Relaxed structures from a DFT study of these cases:
- the reaction Ru(tmm)(CO)3 → Ru(tmm)(CO)2* + CO* (Ru(tmm)(CO)3 = tricarbonyl(trimethylenemethane)ruthenium) at a full inhibitor layer of (dimethylamino)dimethyl(3,3,3-trifluoropropyl)silane (bound by SiMe2(C2H4CF3)(NMe2) → SiC7H15NF3* + ½ H2; 1.9 per nm²) on bare Ru(0001)
- the reaction Ru(tmm)(CO)3 → C7H5O3Ru* + H* (by C-H scission; Ru(tmm)(CO)3 = tricarbonyl(trimethylenemethane)ruthenium) at a full inhibitor layer of (dimethylamino)dimethyl(3,3,3-trifluoropropyl)silane (bound by SiMe2(C2H4CF3)(NMe2) → SiC7H15NF3* + ½ H2; 1.9 per nm²) on bare Ru(0001)
- tricarbonyl(trimethylenemethane)ruthenium adsorbed on a full inhibitor layer of (dimethylamino)dimethyl(3,3,3-trifluoropropyl)silane (bound by SiMe2(C2H4CF3)(NMe2) → SiC7H15NF3* + ½ H2; 1.9 per nm²), less one molecule per cell, on bare Ru(0001)

They can include metastable forms and reference structures, such as a clean host or a free molecule. Learned potentials proposed many of the starting structures, and made any amorphous part.

A slab (C28F9H51N3O3Ru101Si3), relaxed in r2SCAN+rVV10 with the first 50 atoms held:
198
Lattice="13.485 0 0 -6.7425 11.6784 0 0 0 30" pbc="T T F"
Ru 0 1.557 6
Ru 2.697 1.557 6
Ru 5.394 1.557 6
Ru 8.091 1.557 6
Ru 10.788 1.557 6
Ru -1.349 3.893 6
Ru 1.348 3.893 6
Ru 4.045 3.893 6
Ru 6.742 3.893 6
Ru 9.439 3.893 6
Ru -2.697 6.229 6
Ru 0 6.229 6
Ru 2.697 6.229 6
Ru 5.394 6.229 6
Ru 8.091 6.229 6
Ru -4.046 8.564 6
Ru -1.349 8.564 6
Ru 1.348 8.564 6
Ru 4.045 8.564 6
Ru 6.742 8.564 6
Ru -5.394 10.9 6
Ru -2.697 10.9 6
Ru 0 10.9 6
Ru 2.697 10.9 6
Ru 5.394 10.9 6
Ru 1.348 0.779 8.126
Ru 4.045 0.779 8.126
Ru 6.742 0.779 8.126
Ru 9.439 0.779 8.126
Ru 12.136 0.779 8.126
Ru 0 3.114 8.126
Ru 2.697 3.114 8.126
Ru 5.394 3.114 8.126
Ru 8.091 3.114 8.126
Ru 10.788 3.114 8.126
Ru -1.349 5.45 8.126
Ru 1.348 5.45 8.126
Ru 4.045 5.45 8.126
Ru 6.742 5.45 8.126
Ru 9.439 5.45 8.126
Ru -2.697 7.786 8.126
Ru 0 7.786 8.126
Ru 2.697 7.786 8.126
Ru 5.394 7.786 8.126
Ru 8.091 7.786 8.126
Ru -4.046 10.121 8.126
Ru -1.349 10.121 8.126
Ru 1.348 10.121 8.126
Ru 4.045 10.121 8.126
Ru 6.742 10.121 8.126
Ru 5.39 1.542 10.213
Ru 8.085 1.55 10.24
Ru 2.692 1.579 10.227
Ru 10.786 1.556 10.246
Ru -1.355 3.89 10.247
Ru 4.031 3.887 10.245
Ru 6.736 3.893 10.245
Ru -0.003 6.223 10.244
Ru -1.351 8.573 10.247
Ru 4.051 8.563 10.229
Ru -5.399 10.889 10.232
Ru -2.704 10.898 10.25
Ru 2.698 10.89 10.245
Ru -0.011 1.564 10.252
Ru 1.342 3.892 10.273
Ru 9.431 3.908 10.265
Ru -2.7 6.232 10.26
Ru 2.707 6.24 10.28
Ru 5.406 6.225 10.263
Ru 8.089 6.235 10.257
Ru -4.049 8.558 10.264
Ru 1.364 8.577 10.251
Ru 6.752 8.56 10.264
Ru 0.014 10.886 10.252
Ru 5.393 10.906 10.255
Ru 12.113 0.746 12.287
Ru 1.361 0.773 12.297
Ru 4.042 0.761 12.3
Ru 6.742 0.773 12.285
Ru 9.44 0.786 12.271
Ru 8.102 3.081 12.301
Ru 10.745 3.088 12.271
Ru -1.359 5.444 12.284
Ru 4.064 5.421 12.347
Ru 1.369 5.46 12.287
Ru 9.425 5.456 12.349
Ru -2.679 7.811 12.313
Ru 0.019 7.784 12.278
Ru 2.662 7.793 12.348
Ru 5.373 7.814 12.296
Ru -4.018 10.138 12.275
Ru -1.363 10.138 12.277
Ru 4.076 10.114 12.284
Ru 6.703 10.14 12.278
Ru -0.06 3.127 12.371
Ru 2.627 3.071 12.363
Ru 5.372 3.152 12.351
Ru 6.689 5.408 12.354
Ru 8.081 7.824 12.384
Ru 1.378 10.17 12.395
H 5.398 1.581 13.336
C 5.493 4.407 13.972
C 2.211 1.891 14.132
C 1.434 7.396 14.061
H 0.291 7.585 14.141
H 1.621 0.886 14.164
H -1.61 4.925 14.321
H 4.587 5.045 14.276
H -2.07 8.283 14.263
H 7.288 2.326 14.399
H 11.1 2.642 14.535
C 9.271 5.388 14.484
H 1.541 6.385 14.489
H 3.178 1.589 14.567
H 6.039 8.255 14.615
H -4.199 9.886 14.625
H 8.861 0.604 14.735
N -0.358 3.254 14.686
H 8.267 5.023 14.706
N 8.128 8.09 14.659
H 7.517 10.114 14.728
N 1.464 10.273 14.729
H 12.249 1.32 14.799
H -0.637 9.966 14.848
H -0.122 11.655 14.778
H 9.954 4.651 14.914
H 0.043 5.324 14.896
H 3.423 11.093 14.908
C -0.78 4.627 15.001
H 6.635 6.636 15.032
C 12.021 2.357 15.074
C -5.128 9.49 15.063
C 6.228 4.075 15.185
C 6.804 7.7 15.174
C -2.433 7.869 15.23
H 4.347 9.102 15.172
C 0.122 10.673 15.192
C 2.398 11.324 15.199
C 7.184 2.99 15.265
H 2.443 4.948 15.254
Si 9.411 7.001 15.324
Si 1.242 2.795 15.431
Si 1.929 8.636 15.359
H -1.665 7.161 15.554
H 8.116 3.177 15.792
C 3.699 8.628 15.908
H -2.426 8.721 15.918
H -1.189 4.706 16.014
H 4.028 7.59 16.021
H 11.807 2.414 16.146
C 2.12 4.3 16.07
H 6.697 7.953 16.237
H -5.046 9.583 16.157
O -2.534 11.568 16.243
C 4.768 0.901 16.331
H 0.075 10.746 16.285
H 2.339 11.452 16.289
C 6.071 4.694 16.478
H -0.188 8.332 16.539
H 0.193 0.849 16.618
H 3.035 3.946 16.554
H 5.27 5.415 16.621
Ru 5.615 2.558 16.75
H 1.915 0.958 16.794
H 1.54 4.867 16.801
C 0.997 1.555 16.853
C 0.852 8.216 16.852
H 3.824 9.133 16.87
H 6.97 4.901 17.05
H 0.988 7.14 17.017
C 9.118 6.865 17.191
H 10.086 4.908 17.314
H 8.091 6.548 17.384
H -4.246 7.842 17.67
C 6.986 1.85 17.817
C 10.076 5.866 17.843
H -2.382 6.242 17.869
F -0.654 3.795 17.978
H 1.13 10.032 18.065
C 4.451 2.966 18.191
C 1.055 8.947 18.179
C 0.88 2.018 18.309
O 7.823 1.296 18.383
F 11.998 1.841 18.428
H 1.649 2.747 18.563
F -1.265 9.174 18.585
C -0.43 2.646 18.681
H 1.958 8.613 18.692
H 1.01 1.174 18.992
O 3.884 3.283 19.143
C -0.106 8.701 19.109
F 8.467 4.981 19.332
C 9.696 5.547 19.266
F -0.301 7.385 19.339
F 10.557 4.68 19.827
F -0.479 2.971 19.975
F -3.82 6.644 20.044
F 0.06 9.297 20.298

A slab (C21F9H45N3Ru100Si3), relaxed in r2SCAN+rVV10 with the first 50 atoms held:
181
Lattice="13.485 0 0 -6.7425 11.6784 0 0 0 27.5" pbc="T T F"
Ru 0 1.557 6
Ru 2.697 1.557 6
Ru 5.394 1.557 6
Ru 8.091 1.557 6
Ru 10.788 1.557 6
Ru -1.349 3.893 6
Ru 1.348 3.893 6
Ru 4.045 3.893 6
Ru 6.742 3.893 6
Ru 9.439 3.893 6
Ru -2.697 6.229 6
Ru 0 6.229 6
Ru 2.697 6.229 6
Ru 5.394 6.229 6
Ru 8.091 6.229 6
Ru -4.046 8.564 6
Ru -1.349 8.564 6
Ru 1.348 8.564 6
Ru 4.045 8.564 6
Ru 6.742 8.564 6
Ru -5.394 10.9 6
Ru -2.697 10.9 6
Ru 0 10.9 6
Ru 2.697 10.9 6
Ru 5.394 10.9 6
Ru 1.348 0.779 8.126
Ru 4.045 0.779 8.126
Ru 6.742 0.779 8.126
Ru 9.439 0.779 8.126
Ru 12.136 0.779 8.126
Ru 0 3.114 8.126
Ru 2.697 3.114 8.126
Ru 5.394 3.114 8.126
Ru 8.091 3.114 8.126
Ru 10.788 3.114 8.126
Ru -1.349 5.45 8.126
Ru 1.348 5.45 8.126
Ru 4.045 5.45 8.126
Ru 6.742 5.45 8.126
Ru 9.439 5.45 8.126
Ru -2.697 7.786 8.126
Ru 0 7.786 8.126
Ru 2.697 7.786 8.126
Ru 5.394 7.786 8.126
Ru 8.091 7.786 8.126
Ru -4.046 10.121 8.126
Ru -1.349 10.121 8.126
Ru 1.348 10.121 8.126
Ru 4.045 10.121 8.126
Ru 6.742 10.121 8.126
Ru 2.696 1.568 10.218
Ru 4.034 3.888 10.245
Ru 6.74 3.891 10.246
Ru -2.694 6.228 10.238
Ru -0.007 6.219 10.241
Ru 2.703 6.24 10.249
Ru 5.387 6.225 10.248
Ru 4.049 8.564 10.23
Ru -5.397 10.885 10.236
Ru -0.006 1.563 10.262
Ru 5.39 1.553 10.256
Ru 8.082 1.553 10.258
Ru 10.787 1.555 10.258
Ru -1.345 3.887 10.256
Ru 1.347 3.885 10.274
Ru 9.44 3.902 10.252
Ru 8.098 6.235 10.254
Ru -4.054 8.555 10.268
Ru -1.356 8.573 10.25
Ru 1.358 8.578 10.251
Ru 6.751 8.558 10.263
Ru -2.699 10.9 10.264
Ru 0.009 10.891 10.254
Ru 2.693 10.889 10.257
Ru 5.394 10.897 10.258
Ru 1.351 0.746 12.299
Ru 12.118 0.741 12.298
Ru 4.045 0.777 12.331
Ru 6.724 0.799 12.291
Ru 9.445 0.79 12.287
Ru 5.418 3.126 12.3
Ru 8.09 3.08 12.299
Ru 10.768 3.087 12.286
Ru -1.356 5.433 12.282
Ru 4.068 5.418 12.297
Ru 6.695 5.436 12.271
Ru 9.432 5.409 12.335
Ru 1.37 5.453 12.287
Ru -2.686 7.793 12.304
Ru -0.001 7.766 12.282
Ru 2.663 7.773 12.347
Ru 5.356 7.782 12.288
Ru -4.027 10.105 12.288
Ru -1.377 10.131 12.289
Ru 4.071 10.115 12.293
Ru 6.716 10.125 12.291
Ru -0.015 3.116 12.396
Ru 2.696 3.087 12.353
Ru 8.07 7.776 12.398
Ru 1.354 10.162 12.409
C 2.508 1.685 14.007
C 1.42 7.346 14.045
H 1.731 0.811 14.131
H 0.265 7.506 14.126
H 3.445 1.212 14.403
C 9.18 4.978 14.42
H 1.537 6.335 14.475
H -2.447 8.175 14.466
H 5.857 7.772 14.629
H 8.235 4.464 14.661
H -1.397 4.602 14.669
N 7.967 7.704 14.706
H 8.561 0.588 14.85
H 11.613 2.207 14.808
N 0.05 3.079 14.802
H 9.979 4.325 14.796
H 6.524 6.144 14.848
H -0.777 9.774 14.81
N 1.301 10.222 14.76
H -0.38 11.5 14.786
H -0.554 1.04 14.908
H 2.946 4.929 14.915
H -4.436 9.516 14.92
H 7.286 9.692 14.892
H 3.198 11.162 14.964
H 0.214 5.169 15.133
C 6.649 7.195 15.127
H 4.289 9.131 15.19
C -0.08 10.528 15.192
C -0.887 2.024 15.253
Si 1.763 2.764 15.338
C -0.504 4.365 15.268
Si 9.246 6.579 15.324
C -2.619 7.505 15.33
Si 1.861 8.599 15.347
C 8.11 9.067 15.258
C 2.163 11.313 15.272
H -1.779 6.809 15.367
C 2.749 4.285 15.775
C 3.621 8.687 15.93
H 3.727 3.923 16.114
H 3.964 7.666 16.123
H 6.513 7.302 16.212
H -2.57 8.15 16.217
H -0.987 2.019 16.345
H -0.794 4.32 16.323
H -0.163 10.568 16.287
H 8.08 9.056 16.357
H 2.111 11.383 16.368
H -0.236 8.124 16.543
H 2.303 4.86 16.589
H 2.692 1.045 16.726
C 0.817 8.065 16.834
H 0.969 0.942 16.885
C 1.797 1.657 16.898
H 3.695 9.251 16.865
H 1.023 6.993 16.953
C 8.901 6.264 17.164
H 10.265 4.566 17.282
H 7.991 5.667 17.282
H 8.742 7.201 17.709
C 10.077 5.514 17.793
H -2.484 6.099 17.753
H 0.91 9.834 18.127
F 0.501 4.117 18.155
C 1.008 8.747 18.185
C 1.951 2.241 18.306
H 2.786 2.943 18.361
H 1.992 8.534 18.609
F -0.379 2.227 18.752
C 0.747 2.968 18.836
F -1.274 8.6 18.799
H 2.155 1.446 19.028
C 9.859 5.178 19.244
C -0.015 8.282 19.19
F 8.777 4.39 19.424
F 0.007 6.946 19.36
F -2.57 4.52 19.761
F 9.668 6.281 19.996
F 0.903 3.311 20.123
F 0.174 8.843 20.397

A slab (C21F6H36N2O3Ru101Si2), relaxed in r2SCAN+rVV10 with the first 50 atoms held:
171
Lattice="13.485 0 0 -6.7425 11.6784 0 0 0 25" pbc="T T F"
Ru 0 1.557 6
Ru 2.697 1.557 6
Ru 5.394 1.557 6
Ru 8.091 1.557 6
Ru 10.788 1.557 6
Ru -1.349 3.893 6
Ru 1.348 3.893 6
Ru 4.045 3.893 6
Ru 6.742 3.893 6
Ru 9.439 3.893 6
Ru -2.697 6.229 6
Ru 0 6.229 6
Ru 2.697 6.229 6
Ru 5.394 6.229 6
Ru 8.091 6.229 6
Ru -4.046 8.564 6
Ru -1.349 8.564 6
Ru 1.348 8.564 6
Ru 4.045 8.564 6
Ru 6.742 8.564 6
Ru -5.394 10.9 6
Ru -2.697 10.9 6
Ru 0 10.9 6
Ru 2.697 10.9 6
Ru 5.394 10.9 6
Ru 1.348 0.779 8.126
Ru 4.045 0.779 8.126
Ru 6.742 0.779 8.126
Ru 9.439 0.779 8.126
Ru 12.136 0.779 8.126
Ru 0 3.114 8.126
Ru 2.697 3.114 8.126
Ru 5.394 3.114 8.126
Ru 8.091 3.114 8.126
Ru 10.788 3.114 8.126
Ru -1.349 5.45 8.126
Ru 1.348 5.45 8.126
Ru 4.045 5.45 8.126
Ru 6.742 5.45 8.126
Ru 9.439 5.45 8.126
Ru -2.697 7.786 8.126
Ru 0 7.786 8.126
Ru 2.697 7.786 8.126
Ru 5.394 7.786 8.126
Ru 8.091 7.786 8.126
Ru -4.046 10.121 8.126
Ru -1.349 10.121 8.126
Ru 1.348 10.121 8.126
Ru 4.045 10.121 8.126
Ru 6.742 10.121 8.126
Ru 8.093 1.549 10.245
Ru 2.697 1.552 10.219
Ru 5.397 1.56 10.25
Ru 10.787 1.561 10.246
Ru 4.047 3.882 10.25
Ru 6.74 3.898 10.247
Ru 9.442 3.896 10.241
Ru -2.715 6.22 10.238
Ru -0.008 6.23 10.247
Ru -1.342 8.574 10.245
Ru 0 10.901 10.246
Ru 0.004 1.561 10.259
Ru -1.338 3.883 10.266
Ru 1.346 3.88 10.251
Ru 2.701 6.233 10.256
Ru 5.398 6.23 10.256
Ru 8.089 6.231 10.262
Ru -4.053 8.56 10.257
Ru 1.348 8.569 10.257
Ru 4.044 8.564 10.261
Ru 6.743 8.564 10.254
Ru -5.396 10.895 10.251
Ru -2.693 10.895 10.261
Ru 2.691 10.902 10.252
Ru 5.393 10.902 10.268
Ru 1.37 0.756 12.279
Ru 4.052 0.781 12.289
Ru 6.725 0.802 12.291
Ru 9.444 0.82 12.289
Ru 12.128 0.787 12.293
Ru 2.714 3.145 12.33
Ru 5.436 3.096 12.299
Ru 8.101 3.109 12.296
Ru 10.783 3.084 12.29
Ru 1.356 5.439 12.291
Ru 4.073 5.421 12.321
Ru 6.729 5.434 12.298
Ru -1.354 5.463 12.289
Ru 9.461 5.474 12.349
Ru -2.67 7.761 12.319
Ru -0.022 7.776 12.274
Ru 2.689 7.785 12.314
Ru 5.4 7.778 12.291
Ru -1.364 10.142 12.288
Ru 4.07 10.15 12.31
Ru -4.033 10.154 12.296
Ru 6.732 10.152 12.284
Ru 0.009 3.068 12.418
Ru 8.051 7.824 12.397
Ru 1.332 10.129 12.415
C 2.593 4.488 14.019
C -3.156 6.311 14.141
H 1.769 5.288 14.166
H -2.733 7.382 14.222
H 3.509 4.986 14.433
C 2.227 9.537 14.398
H 8.661 3.551 14.532
H -2.347 5.721 14.589
H -5.146 10.097 14.649
H 1.345 7.522 14.663
H 3.204 7.555 14.672
N 8.069 8.003 14.72
C 2.26 8.101 14.747
C 0.953 10.218 14.698
N 0.187 2.955 14.77
H 6.861 5.321 14.77
H -3.637 9.184 14.842
H 0.026 9.667 14.799
H 4.381 9.755 14.81
H 0.356 0.837 14.891
H 2.663 0.958 14.913
H 12.187 1.466 14.934
H -1.742 3.756 14.924
H 6.052 7.345 14.9
C 3.41 10.229 14.936
H 0.935 11.276 14.923
H 3.407 11.314 14.944
H 4.798 2.116 14.96
H -0.439 4.962 15.016
H 6.3 9.098 14.974
C -4.687 9.225 15.138
C -0.27 1.642 15.278
H 7.17 3.05 15.331
Si 1.895 3.305 15.289
C -0.745 3.959 15.323
Si 8.924 6.524 15.345
C 6.709 8.132 15.282
C 8.04 3.703 15.436
C 7.625 5.166 15.553
C 2.802 1.708 15.7
F -1.967 11.27 15.794
C 4.299 1.919 15.92
H -4.744 9.371 16.224
F 9.186 1.866 16.338
H -0.268 1.622 16.378
H -0.791 3.909 16.417
H 6.725 8.096 16.381
C 4.968 0.714 16.521
H 7.108 5.336 16.506
F 6.307 0.89 16.62
H 2.345 1.319 16.619
H 4.516 2.754 16.593
C 8.85 3.155 16.566
Ru 2.205 9.347 16.559
F 10.019 3.825 16.737
H 1.367 5.222 16.822
C 1.831 4.238 16.921
H -3.123 7.709 17.018
C -3.911 6.954 17.052
H 2.852 4.399 17.28
C 0.745 8.4 17.377
H -3.497 6.066 17.53
C 3.584 8.468 17.484
H 1.297 3.691 17.703
H 8.778 7.327 17.704
F 4.521 0.445 17.766
F 8.211 3.197 17.75
O -0.122 7.795 17.815
C 2.121 10.84 17.774
O 4.434 7.903 18.009
O 2.086 11.672 18.554

A slab (C21F6H36N2O3Ru101Si2), relaxed in r2SCAN+rVV10 with the first 50 atoms held:
171
Lattice="13.485 0 0 -6.7425 11.6784 0 0 0 25" pbc="T T F"
Ru 0 1.557 6
Ru 2.697 1.557 6
Ru 5.394 1.557 6
Ru 8.091 1.557 6
Ru 10.788 1.557 6
Ru -1.349 3.893 6
Ru 1.348 3.893 6
Ru 4.045 3.893 6
Ru 6.742 3.893 6
Ru 9.439 3.893 6
Ru -2.697 6.229 6
Ru 0 6.229 6
Ru 2.697 6.229 6
Ru 5.394 6.229 6
Ru 8.091 6.229 6
Ru -4.046 8.564 6
Ru -1.349 8.564 6
Ru 1.348 8.564 6
Ru 4.045 8.564 6
Ru 6.742 8.564 6
Ru -5.394 10.9 6
Ru -2.697 10.9 6
Ru 0 10.9 6
Ru 2.697 10.9 6
Ru 5.394 10.9 6
Ru 1.348 0.779 8.126
Ru 4.045 0.779 8.126
Ru 6.742 0.779 8.126
Ru 9.439 0.779 8.126
Ru 12.136 0.779 8.126
Ru 0 3.114 8.126
Ru 2.697 3.114 8.126
Ru 5.394 3.114 8.126
Ru 8.091 3.114 8.126
Ru 10.788 3.114 8.126
Ru -1.349 5.45 8.126
Ru 1.348 5.45 8.126
Ru 4.045 5.45 8.126
Ru 6.742 5.45 8.126
Ru 9.439 5.45 8.126
Ru -2.697 7.786 8.126
Ru 0 7.786 8.126
Ru 2.697 7.786 8.126
Ru 5.394 7.786 8.126
Ru 8.091 7.786 8.126
Ru -4.046 10.121 8.126
Ru -1.349 10.121 8.126
Ru 1.348 10.121 8.126
Ru 4.045 10.121 8.126
Ru 6.742 10.121 8.126
Ru 8.093 1.549 10.245
Ru 2.697 1.553 10.219
Ru 5.397 1.56 10.248
Ru 10.787 1.561 10.246
Ru 6.74 3.898 10.248
Ru 9.442 3.896 10.241
Ru -2.715 6.22 10.237
Ru -0.008 6.23 10.248
Ru -1.343 8.574 10.244
Ru -5.396 10.895 10.249
Ru 0.001 10.901 10.249
Ru 0.004 1.562 10.259
Ru -1.338 3.883 10.266
Ru 1.345 3.88 10.251
Ru 4.048 3.882 10.25
Ru 2.7 6.234 10.257
Ru 5.398 6.23 10.256
Ru 8.089 6.231 10.261
Ru -4.053 8.561 10.257
Ru 1.348 8.569 10.259
Ru 4.044 8.565 10.263
Ru 6.744 8.564 10.254
Ru -2.694 10.895 10.261
Ru 2.692 10.902 10.252
Ru 5.392 10.902 10.268
Ru 1.37 0.756 12.278
Ru 4.052 0.78 12.288
Ru 6.727 0.803 12.292
Ru 9.441 0.82 12.29
Ru 12.129 0.788 12.293
Ru 2.714 3.145 12.329
Ru 5.436 3.096 12.299
Ru 8.1 3.109 12.296
Ru 10.784 3.084 12.29
Ru 1.355 5.442 12.293
Ru 4.072 5.42 12.321
Ru 6.728 5.434 12.298
Ru -1.356 5.464 12.291
Ru 9.46 5.474 12.349
Ru -2.67 7.764 12.318
Ru -0.021 7.772 12.274
Ru 2.69 7.787 12.317
Ru 5.403 7.779 12.29
Ru -1.367 10.142 12.289
Ru -4.032 10.154 12.294
Ru 4.071 10.153 12.315
Ru 6.734 10.151 12.284
Ru 0.01 3.068 12.417
Ru 8.049 7.823 12.399
Ru 1.329 10.125 12.404
C 2.595 4.486 14.018
C -3.143 6.315 14.132
H 1.766 5.282 14.167
H -2.734 7.392 14.217
H 3.508 4.987 14.433
C 2.29 9.532 14.404
H 8.714 3.537 14.545
H -2.326 5.733 14.579
H 1.548 7.461 14.671
H 3.399 7.629 14.714
N 8.061 7.985 14.724
H -5.194 10.084 14.67
C 0.976 10.122 14.725
N 0.192 2.949 14.77
H 6.89 5.289 14.772
C 2.42 8.104 14.757
H 0.081 9.515 14.779
H 4.422 9.908 14.836
H 0.365 0.831 14.885
H 2.67 0.949 14.904
H 12.195 1.458 14.93
H 4.802 2.116 14.937
H -1.737 3.751 14.931
H 6.061 7.28 14.904
H -3.668 9.2 14.851
C 3.417 10.312 14.935
H 0.881 11.183 14.917
H 3.336 11.394 14.933
H -0.433 4.955 15.028
H 6.265 9.038 14.969
C -4.719 9.218 15.151
C -0.263 1.634 15.274
H 7.22 3.026 15.329
Si 1.902 3.297 15.285
C -0.739 3.951 15.329
Si 8.939 6.515 15.341
C 6.698 8.084 15.284
C 8.084 3.685 15.442
C 7.655 5.145 15.555
C 2.813 1.7 15.69
F -1.953 11.266 15.775
C 4.31 1.915 15.9
H -4.775 9.352 16.238
H -0.26 1.611 16.374
F 9.239 1.859 16.358
H -0.782 3.894 16.423
H 6.713 8.054 16.382
C 4.989 0.712 16.495
H 7.138 5.312 16.509
F 6.329 0.891 16.575
H 2.363 1.311 16.612
H 4.53 2.75 16.573
C 8.883 3.143 16.583
Ru 2.245 9.363 16.561
F 10.042 3.827 16.774
H 1.377 5.205 16.832
C 1.841 4.221 16.922
C -3.886 6.955 17.042
H -3.102 7.714 16.998
H 2.863 4.379 17.281
C 0.843 8.331 17.371
H -3.46 6.07 17.517
C 3.672 8.604 17.533
F 4.56 0.446 17.747
H 1.309 3.668 17.701
H 8.808 7.325 17.701
F 8.225 3.174 17.757
O 0.007 7.683 17.808
C 2.026 10.851 17.762
O 4.547 8.12 18.094
O 8.637 0.007 18.528

A slab (C21F6H36N2O3Ru101Si2), relaxed in r2SCAN+rVV10 with the first 50 atoms held:
171
Lattice="13.485 0 0 -6.7425 11.6784 0 0 0 25" pbc="T T F"
Ru 0 1.557 6
Ru 2.697 1.557 6
Ru 5.394 1.557 6
Ru 8.091 1.557 6
Ru 10.788 1.557 6
Ru -1.349 3.893 6
Ru 1.348 3.893 6
Ru 4.045 3.893 6
Ru 6.742 3.893 6
Ru 9.439 3.893 6
Ru -2.697 6.229 6
Ru 0 6.229 6
Ru 2.697 6.229 6
Ru 5.394 6.229 6
Ru 8.091 6.229 6
Ru -4.046 8.564 6
Ru -1.349 8.564 6
Ru 1.348 8.564 6
Ru 4.045 8.564 6
Ru 6.742 8.564 6
Ru -5.394 10.9 6
Ru -2.697 10.9 6
Ru 0 10.9 6
Ru 2.697 10.9 6
Ru 5.394 10.9 6
Ru 1.348 0.779 8.126
Ru 4.045 0.779 8.126
Ru 6.742 0.779 8.126
Ru 9.439 0.779 8.126
Ru 12.136 0.779 8.126
Ru 0 3.114 8.126
Ru 2.697 3.114 8.126
Ru 5.394 3.114 8.126
Ru 8.091 3.114 8.126
Ru 10.788 3.114 8.126
Ru -1.349 5.45 8.126
Ru 1.348 5.45 8.126
Ru 4.045 5.45 8.126
Ru 6.742 5.45 8.126
Ru 9.439 5.45 8.126
Ru -2.697 7.786 8.126
Ru 0 7.786 8.126
Ru 2.697 7.786 8.126
Ru 5.394 7.786 8.126
Ru 8.091 7.786 8.126
Ru -4.046 10.121 8.126
Ru -1.349 10.121 8.126
Ru 1.348 10.121 8.126
Ru 4.045 10.121 8.126
Ru 6.742 10.121 8.126
Ru 8.094 1.55 10.243
Ru 2.698 1.551 10.218
Ru 5.397 1.56 10.249
Ru 10.787 1.562 10.248
Ru 6.741 3.898 10.246
Ru 9.44 3.898 10.246
Ru -2.711 6.222 10.229
Ru -1.339 8.576 10.238
Ru -5.396 10.896 10.248
Ru 0.002 10.903 10.247
Ru 0.003 1.563 10.261
Ru -1.339 3.886 10.271
Ru 1.345 3.879 10.253
Ru 4.046 3.88 10.251
Ru -0.008 6.228 10.25
Ru 2.699 6.232 10.256
Ru 5.397 6.23 10.254
Ru 8.088 6.229 10.26
Ru -4.057 8.563 10.256
Ru 1.349 8.572 10.259
Ru 4.044 8.565 10.263
Ru 6.743 8.565 10.255
Ru -2.694 10.894 10.258
Ru 2.692 10.901 10.252
Ru 5.393 10.902 10.271
Ru 1.37 0.757 12.279
Ru 4.053 0.778 12.288
Ru 6.731 0.804 12.291
Ru 9.443 0.824 12.293
Ru 12.129 0.785 12.295
Ru 2.715 3.139 12.33
Ru 5.439 3.099 12.3
Ru 8.1 3.116 12.292
Ru 10.774 3.087 12.294
Ru 1.357 5.434 12.294
Ru 4.072 5.417 12.318
Ru 6.734 5.419 12.295
Ru -1.367 5.469 12.3
Ru -2.679 7.788 12.307
Ru -0.017 7.777 12.271
Ru 2.687 7.783 12.313
Ru 5.397 7.785 12.291
Ru -1.368 10.143 12.287
Ru -4.032 10.155 12.289
Ru 4.07 10.151 12.313
Ru 6.738 10.153 12.289
Ru 0.004 3.074 12.422
Ru 9.457 5.475 12.357
Ru 8.039 7.803 12.393
Ru 1.333 10.129 12.423
C 2.598 4.445 14.033
C -3.052 6.392 14.071
H 1.77 5.234 14.187
H -2.69 7.501 14.169
C 2.21 9.524 14.417
H 3.511 4.937 14.451
H -2.198 5.854 14.514
H 1.368 7.482 14.631
H 3.225 7.556 14.665
N 7.966 7.862 14.722
C 2.269 8.08 14.732
C 0.918 10.175 14.707
H 2.515 0.843 14.818
N 0.173 2.969 14.792
H 5.948 8.44 14.821
H -4.07 9.419 14.834
H -0.003 9.61 14.779
H 7.728 9.958 14.763
H 0.203 0.843 14.881
H 12.081 1.578 14.948
H 9.515 3.584 14.94
H 6.202 6.692 14.932
H 4.355 9.786 14.854
H 0.878 11.23 14.947
H -1.7 3.883 14.972
H 7.374 4.767 14.951
C 3.369 10.228 14.983
H 3.339 11.312 15.01
H 4.779 1.728 15.1
H -0.333 5.009 15.074
C 6.597 7.66 15.241
C -5.084 9.2 15.183
C -0.365 1.681 15.285
Si 1.909 3.223 15.28
Si 9.071 6.558 15.327
C -0.691 4.019 15.367
F 7.329 2.236 15.531
C 2.68 1.542 15.648
C 8.098 5.007 15.739
F -2.289 10.886 15.752
C 9.044 3.823 15.905
C 4.167 1.558 15.996
C 8.348 2.57 16.346
H 6.569 7.74 16.337
H -5.107 9.276 16.277
F 9.205 1.518 16.352
H -0.353 1.643 16.385
H 2.115 1.164 16.51
H -0.722 3.956 16.463
C 4.614 0.251 16.599
H 9.835 4.013 16.637
Ru 2.153 9.282 16.568
H 4.424 2.332 16.725
H 7.541 5.183 16.667
H -3.026 8.009 16.828
F 5.915 0.267 16.949
C 1.933 4.107 16.941
H 1.509 5.112 16.886
C -3.662 7.129 16.949
H 2.971 4.218 17.268
C 0.716 8.256 17.329
H -3.031 6.334 17.357
C 3.544 8.427 17.498
F 7.838 2.667 17.59
H 1.406 3.558 17.726
H 9.067 7.359 17.705
O -0.114 7.578 17.734
F -2.823 11.619 17.718
C 1.99 10.715 17.844
O 4.393 7.878 18.041
O 1.902 11.498 18.67
